Calculated properties

compound	symmetry	system	method	electronic DOS in a window of about ±0.2 eV centered on the Fermi energy [states/eV per atom]
Pt4Rh	#166	(0001) slab, 11.2 Å film	r2SCAN+SOC	1.599